Simulation summary

compound & space group & theory & unit cell dimension a [Å] & length of lattice vector b [Å] & unit cell dimension c [Å] \\
\hline
orthorhombic SmCr$_{6}$Pb$_{4}$ & Amm2, #38 & PBE & 4.380 & 7.472 & 14.54 \\